DFT results

When Ta3Ru (Fm-3m) is calculated with HSE, the atomic volume is 16.5 Å³/atom.